First-principles data

hybrid DFT (HSE06) run on Ti3Nb2Ru5 (space group P2/m), (110) surface, 11.2 Å film finished: electronic density of states near the Fermi level (within about 0.2 eV) = 0.431 states/eV per atom
DFT (PBEsol) run on Cr4AlTe8 (001) surface (space group F-43m, no. 216), slab thickness = 11.1 Å finished: electronic density of states near the Fermi level (within about 0.2 eV) = 0.246 states/eV per atom, spin polarisation of the electronic states near the Fermi level = 86.17 %, maximum local spin moment = 2.941 Bohr magnetons
DFT (PBEsol) run on La2ScAg (space group P4mm, no. 99) finished: electronic density of states near the Fermi level (within about 0.2 eV) = 1.414 states/eV per atom, average v_F = 2.593 10⁵ m/s, Hill shear modulus = 22.46 GPa, Young's modulus E in the Hill approximation = 55.99 GPa, elastic constant C11 = 65.01 GPa, elastic constant C12 = 23.42 GPa
DFT (PBEsol) run on Ti2Si (space group P-62m), (10-10) surface, 5.9 Å film finished: electronic density of states near the Fermi level (within about 0.2 eV) = 1.619 states/eV per atom
r2SCAN-L run on MgTi2Ga2 (space group P4/mbm, no. 127) finished: electronic density of states near the Fermi level (within about 0.2 eV) = 0.629 states/eV per atom
DFT (r2SCAN) run on Fe3Ge (311) surface (space group Pm-3m, no. 221), slab thickness = 6.5 Å finished: electronic density of states near the Fermi level (within about 0.2 eV) = 0.579 states/eV per atom, spin polarisation of the electronic states near the Fermi level = -23.32 %, maximum local spin moment = 2.979 Bohr magnetons
DFT (PBEsol) run on palladium (0001) surface (space group R-3m, no. 166), slab thickness = 20.4 Å finished: electronic density of states near the Fermi level (within about 0.2 eV) = 2.268 states/eV per atom
r2SCAN+rVV10 run on V4Fe5Al (space group P4/mmm) (remark: doubtful) finished: electronic density of states near the Fermi level (within about 0.2 eV) = 0.611 states/eV per atom, spin polarisation of the electronic states near the Fermi level = 41.95 %, maximum local spin moment = 2.268 Bohr magnetons
DFT (PBEsol) run on fluorite-type PtSn2 (space group Fm-3m), (311) surface, 3.9 Å film finished: electronic density of states near the Fermi level (within about 0.2 eV) = 0.660 states/eV per atom
DFT (PBEsol) run on ordered Zr0.5Ti0.5Si (100) surface (space group Pmn21, no. 31), slab thickness = 7.4 Å finished: electronic density of states near the Fermi level (within about 0.2 eV) = 0.621 states/eV per atom
DFT (r2SCAN) run on MgCu2In (space group P63/mmc, no. 194) finished: electronic density of states near the Fermi level (within about 0.2 eV) = 0.277 states/eV per atom
r2SCAN+SOC run on Mg2Pd4In3 (11-20) surface (space group P-3m1, no. 164), slab thickness = 9.1 Å finished: electronic density of states near the Fermi level (within about 0.2 eV) = 0.382 states/eV per atom
DFT (PBEsol) run on TiRhAs (10-10) surface (space group P-62m, no. 189), slab thickness = 22.3 Å finished: electronic density of states near the Fermi level (within about 0.2 eV) = 0.765 states/eV per atom
DFT (r2SCAN) run on NbRu5Al4 (110) surface (space group P4/mmm, no. 123), slab thickness = 6.4 Å finished: electronic density of states near the Fermi level (within about 0.2 eV) = 0.939 states/eV per atom
DFT (r2SCAN) run on La6In2N (space group Fm-3m, no. 225) finished: electronic density of states near the Fermi level (within about 0.2 eV) = 0.752 states/eV per atom
hybrid DFT (HSE06) run on MgIn3Sn2 (010) surface (space group Cmmm, no. 65), slab thickness = 21.4 Å (remark: doubtful) finished: electronic density of states near the Fermi level (within about 0.2 eV) = 0.366 states/eV per atom
hybrid DFT (HSE06) run on MgYSn2 (space group I4/mmm, no. 139) finished: electronic density of states near the Fermi level (within about 0.2 eV) = 0.343 states/eV per atom, average v_F = 7.710 10⁵ m/s
DFT (PBEsol) run on Y2GeAs (001) surface (space group Cmcm, no. 63), slab thickness = 6.0 Å finished: electronic density of states near the Fermi level (within about 0.2 eV) = 0.666 states/eV per atom
BEEF-vdW run on Fe2Co3, slab cut parallel to the (0001) plane, t_film ≈ 10 Å, surface ∥ parent {111}_cubic (remark: not the ground state) finished: electronic density of states near the Fermi level (within about 0.2 eV) = 1.387 states/eV per atom, spin polarisation of the electronic states near the Fermi level = -70.97 %, maximum local spin moment = 2.552 Bohr magnetons
HISS run on Co3Si2 (0001) surface (space group P-3m1, no. 164), slab thickness = 9.3 Å finished: electronic density of states near the Fermi level (within about 0.2 eV) = 0.362 states/eV per atom
DFT (PBEsol) run on Mg13Mn (110) surface (space group C2/m, no. 12), slab thickness = 14.2 Å (remark: not the ground state) finished: electronic density of states near the Fermi level (within about 0.2 eV) = 0.553 states/eV per atom, maximum local spin moment = 3.205 Bohr magnetons
DFT (PBEsol) run on V5Al3 (100) surface (space group I4/mmm, no. 139), slab thickness = 5.5 Å finished: electronic density of states near the Fermi level (within about 0.2 eV) = 0.913 states/eV per atom
MVS run on Ag2In2Sn (space group P4/mbm), (101) surface, 9.1 Å film (remark: doubtful) finished: electronic density of states near the Fermi level (within about 0.2 eV) = 0.352 states/eV per atom
hybrid DFT (HSE06) run on MoPd7 (100) surface (space group I4/mmm, no. 139), slab thickness = 3.9 Å finished: electronic density of states near the Fermi level (within about 0.2 eV) = 0.492 states/eV per atom
DFT (r2SCAN) run on VNi2Al (110) surface (space group P4/mmm, no. 123), slab thickness = 3.7 Å (remark: doubtful: the cells may be in different spin or electronic states, so their differences needn't come from the stated change) finished: electronic density of states near the Fermi level (within about 0.2 eV) = 0.793 states/eV per atom
DFT (PBEsol) run on MgCuP (space group P-62m, no. 189) finished: electronic density of states near the Fermi level (within about 0.2 eV) = 0.035 states/eV per atom, Hill shear modulus = 53.42 GPa, Young's modulus E in the Hill approximation = 136.9 GPa, elastic constant C11 = 188.3 GPa, elastic constant C12 = 66.31 GPa, elastic constant C13 = 58.35 GPa
DFT (PBEsol) run on Mg4IrPtIn2 (11-20) surface (space group P-6m2, no. 187), slab thickness = 6.9 Å (remark: doubtful) finished: electronic density of states near the Fermi level (within about 0.2 eV) = 0.600 states/eV per atom
HSEsol run on Au2InSn (100) surface (space group Pmmn, no. 59), slab thickness = 6.4 Å (remark: doubtful) finished: electronic density of states near the Fermi level (within about 0.2 eV) = 0.398 states/eV per atom
DFT (PBEsol) run on La3IrPt (space group C2/m, no. 12) finished: electronic density of states near the Fermi level (within about 0.2 eV) = 0.693 states/eV per atom, Hill shear modulus = 18.61 GPa, Young's modulus E in the Hill approximation = 50.48 GPa, isotropic Poisson ratio (VRH) = 0.356, speed of sound (longitudinal, polycrystalline) = 3.048 km s⁻¹, polycrystalline shear wave velocity = 1.441 km s⁻¹
DFT (r2SCAN) run on TaSi2C3 (100) surface (space group I-4m2, no. 119), slab thickness = 4.8 Å finished: electronic density of states near the Fermi level (within about 0.2 eV) = 0.363 states/eV per atom
DFT (PBEsol) run on Sc3PdGa2 (101) surface (space group P4/mmm, no. 123), slab thickness = 9.4 Å finished: electronic density of states near the Fermi level (within about 0.2 eV) = 0.786 states/eV per atom
DFT (LDA) run on Fe2Pt3 (space group Fdd2, no. 43) finished: electronic density of states near the Fermi level (within about 0.2 eV) = 0.841 states/eV per atom, spin polarisation of the electronic states near the Fermi level = -58.24 %, maximum local spin moment = 2.988 Bohr magnetons